| Formula | Space group | Functional | Principal component of the electric field gradient at the antimony nucleus [10²¹ V/m²] | EFG asymmetry parameter η at Sb | max ν_NQR(¹²¹Sb) [MHz] |
|---|---|---|---|---|---|
| K2ZnSb4 | I-42d | r²SCAN+rVV10 | -34.62 | 0.64 | 127.55 |
| CsBiSb | C2/m, #12 | r²SCAN+rVV10 | -44.42 | 0.33 | 171.4 |